Calculated properties

With PET-OMAD-S (machine-learned potential), we obtain for BaAg3Pb (space group I4mm, no. 107) a volume of 26 Å3/atom. With DFT-PBEsol, we obtain for TaAs2 (space group P6422) a volume of 16 Å3/atom.